First-principles data

## atomic H adsorbed on Si-terminated tetragonal WSi2(112) precovered with 14.5 O per nm², 1.24 nm² cell
rev-vdW-DF2 results
remark: the surface itself rearranges; the layer rearranges into a lower form than its reference; may include a further rebuilding of the surface
shortest H-W distance (adsorbate H, surface W): 1.75 Å